Calculated properties

With r²SCAN, we obtain for cubic V4NbTi (space group F-43m) (at the lattice parameters of TiNbCr4) a lowest zone-center optical phonon frequency (negative if imaginary) of 176.1 cm-1.
With PET-OMAD-S (machine-learned potential), we obtain for tetragonal Al2IrV (space group P4/mmm) a G_VRH of 32.47 GPa, a modulus of elasticity (Hill average) of 91.74 GPa, an elastic constant C11 of 187.5 GPa, an elastic constant C12 of 179.6 GPa, an elastic constant C13 of 159.6 GPa and an elastic constant C33 of 206.1 GPa.